Calculated properties

m-HfO2, B in an interstitial position, net spin 1 μB at charge +2 and 0 μB at charge +1, in a metastable form at charge +1 / HSE06 (remark: one charge is never the lowest (negative U); such energies were too low in their lab check) / vertical emission energy if radiative (electron capture at charge +2) 0.67 eV / vertical photoionization energy (electron release from charge +1) 3.62 eV